Simulation summary

Task: estimate the r2SCAN+D3(BJ) result for WNb2Se2S4 (space group Cm, No. 8) (remark: doubtful: the cell and its end members may not have kept one structure).
Answer: mixing enthalpy with respect to C2/m Nb2WSe6 and C2/m Nb2WS6 4.032 meV/atom